Calculated properties

| Compound | Symmetry | Functional | HSE06 gap pressure coefficient ∂Eg/∂p [meV per GPa] | HSE06 band gap volume deformation potential [eV] |
|---|---|---|---|---|
| ScAl3C3 | P63/mmc | HSE06, on r²SCAN's cells | -6.0 | 1.06 |